TiZnGa2 in P4/mmm by r²SCAN -> electrons per atom (filled shells, Ga 4p) 2.5, band centre from the Fermi level (filled shells, Ga 4p) -4.17 eV
CsH5P2O6 in C2/c by r²SCAN -> electrons per atom (filled shells, Cs 5p) 6.0, band centre from the valence band top (filled shells, Cs 5p) -5.28 eV, electrons per atom (filled shells, H 1s) 0.7, band centre from the valence band top (filled shells, H 1s) -4.73 eV, electrons per atom (filled shells, P 3p) 1.5, band centre from the valence band top (filled shells, P 3p) -4.87 eV
CaYRhGe2 in C2/m by r²SCAN -> electrons per atom (filled shells, Ge 4p) 3.2, band centre from the Fermi level (filled shells, Ge 4p) -2.64 eV
VW2Si6 in C222 by r²SCAN -> electrons per atom (filled shells, V 3d) 4.3, band centre from the Fermi level (filled shells, V 3d) -2.17 eV, electrons per atom (filled shells, W 5d) 5.5, band centre from the Fermi level (filled shells, W 5d) -3.56 eV, electrons per atom (filled shells, Si 3p) 2.7, band centre from the Fermi level (filled shells, Si 3p) -5.30 eV
elpasolite Cs2NaErF6 by r²SCAN -> electrons per atom (filled shells, Cs 5p) 5.9, band centre from the valence band top (filled shells, Cs 5p) -4.11 eV, electrons per atom (filled shells, Er 5d) 1.1, band centre from the valence band top (filled shells, Er 5d) -1.41 eV, electrons per atom (filled shells, F 2p) 5.7, band centre from the valence band top (filled shells, F 2p) -0.60 eV
La4Ga2N in I4/mmm by r²SCAN -> electrons per atom (filled shells, La 5d) 1.8, band centre from the Fermi level (filled shells, La 5d) -1.73 eV, electrons per atom (filled shells, La 4f) 0.2, band centre from the Fermi level (filled shells, La 4f) -1.57 eV, electrons per atom (filled shells, Ga 4s) 1.3, band centre from the Fermi level (filled shells, Ga 4s) -5.65 eV
CrH2P3O10·2H2O in P2/c by r2SCAN+U+rVV10 -> electrons per atom (filled shells, Cr 3d) 4.0, band centre from the valence band top (filled shells, Cr 3d) -2.20 eV, electrons per atom (filled shells, H 1s) 0.4, band centre from the valence band top (filled shells, H 1s) -7.56 eV, electrons per atom (filled shells, P 3p) 1.1, band centre from the valence band top (filled shells, P 3p) -6.57 eV
calcite-type YbBO3 by r²SCAN -> electrons per atom (filled shells, Yb 5d) 1.1, band centre from the valence band top (filled shells, Yb 5d) -3.61 eV, electrons per atom (filled shells, Yb 4f) 13, band centre from the valence band top (filled shells, Yb 4f) -1.44 eV, electrons per atom (filled shells, B 2p) 1.0, band centre from the valence band top (filled shells, B 2p) -4.74 eV
Nb4SnSiC2 in P-6m2 by r²SCAN -> electrons per atom (filled shells, Nb 4d) 4.2, band centre from the Fermi level (filled shells, Nb 4d) -3.32 eV, electrons per atom (filled shells, Sn 5s) 1.4, band centre from the Fermi level (filled shells, Sn 5s) -8.04 eV, electrons per atom (filled shells, Sn 5p) 2.7, band centre from the Fermi level (filled shells, Sn 5p) -3.75 eV
SrNiRuB2 in I-4m2 by r²SCAN -> electrons per atom (filled shells, Ni 3d) 8.8, band centre from the Fermi level (filled shells, Ni 3d) -2.53 eV, electrons per atom (filled shells, Ru 4d) 7.3, band centre from the Fermi level (filled shells, Ru 4d) -3.36 eV, electrons per atom (filled shells, B 2p) 2.6, band centre from the Fermi level (filled shells, B 2p) -3.38 eV
InTiPSe5 in C2/m by r2SCAN+rVV10 -> electrons per atom (filled shells, Se 4p) 4.4, band centre from the valence band top (filled shells, Se 4p) -2.97 eV
K2P2S6 in Immm by r2SCAN+rVV10 -> electrons per atom (filled shells, K 3p) 6.0, band centre from the valence band top (filled shells, K 3p) -12.97 eV, electrons per atom (filled shells, P 3p) 2.9, electrons per atom (filled shells, S 3p) 4.6, band centre from the valence band top (filled shells, S 3p) -2.33 eV
La2MgPd3Ga4 in P-4m2 by r²SCAN -> electrons per atom (filled shells, Ga 4s) 1.2, band centre from the Fermi level (filled shells, Ga 4s) -6.32 eV, electrons per atom (filled shells, Ga 4p) 2.2, band centre from the Fermi level (filled shells, Ga 4p) -2.29 eV
Ni8Pd2Cu in P-1 by r²SCAN -> electrons per atom (filled shells, Ni 3d) 8.8, band centre from the Fermi level (filled shells, Ni 3d) -2.15 eV, electrons per atom (filled shells, Pd 4d) 9.3, band centre from the Fermi level (filled shells, Pd 4d) -3.62 eV, electrons per atom (filled shells, Cu 3d) 9.7, band centre from the Fermi level (filled shells, Cu 3d) -2.89 eV
KPmSe2 in R-3m by r2SCAN+rVV10 -> electrons per atom (filled shells, K 3p) 6.0, band centre from the valence band top (filled shells, K 3p) -13.01 eV, electrons per atom (filled shells, Pm 5d) 1.8, electrons per atom (filled shells, Se 4p) 4.9, band centre from the valence band top (filled shells, Se 4p) -1.41 eV
Hf3NiIr2GaAl2 in Amm2 by r²SCAN -> electrons per atom (filled shells, Hf 5d) 3.0, band centre from the Fermi level (filled shells, Hf 5d) -2.92 eV, electrons per atom (filled shells, Ni 3d) 8.9, band centre from the Fermi level (filled shells, Ni 3d) -2.20 eV, electrons per atom (filled shells, Ir 5d) 7.9, band centre from the Fermi level (filled shells, Ir 5d) -3.37 eV